First-principles data

According to PBE+D3(BJ), BeBrCl (space group Ima2) has a theoretical energy gap of 5.78 eV. According to PBEsol, Sr$_{2}$HfZrO$_{6}$ (space group Fm-3m) has a theoretical energy gap of 3.50 eV. At the LDA level, NbZrC2 (space group R-3m) shows a theoretical energy gap of 0.00 eV. According to HSE06, AgCuGa$_{2}$Se$_{4}$ (space group I-4) (under 1.5 GPa) has a theoretical energy gap of 1.33 eV. According to HSE06@PBE, Ba$_{4}$Al$_{2}$TaNbO$_{12}$ (space group I4/mmm) has a theoretical energy gap of 2.60 eV. At the HSE06@PBE level, a 2D form of dibismuth triselenide shows a theoretical energy gap of 1.39 eV. At the revPBE level, YLuAl2O6 (space group P-3m1) (-1.2% biaxial strain in the (0001) plane) shows a theoretical energy gap of 3.81 eV. According to PBEsol, ordered W$_{0.5}$Mo$_{0.5}$O$_{3}$ (space group Fm-3m) ((001) biaxial strain, ε$_{∥}$ = +3%, ε$_{⊥}$ = 0) (remark: doubtful: the gap is so narrow that the bands may be crossed or inverted) has a theoretical energy gap of 0.07 eV.